product complex of the vapor-phase ligand redistribution AlF<sub>3</sub> + Al(C<sub>2</sub>H<sub>5</sub>)<sub>3</sub> → Al(C<sub>2</sub>H<sub>5</sub>)F<sub>2</sub> + Al(C<sub>2</sub>H<sub>5</sub>)<sub>2</sub>F, 2S+1 = 1
functional: PW6B95-D3(BJ)//ωB97X-D3(BJ)
remark: not checked against measurements
enthalpy at 298 K relative to the separated reactants: -232.2 kJ/mol

clean W(110), C atom (in C2H5; bonded to 3 H and C, and to W of the surface) of reacted GaEt3 (split into C4H10Ga (on W) and C2H5 (on W)), adsorbate coverage of 0.88 per nm²
functional: PBEsol ΔSCF on r2SCAN+rVV10 geometries
remark: its lab check passed, but had no case like this; other products may be lower
core-level C 1s binding energy (from the Fermi level, calibrated to one measured line): 285.29 eV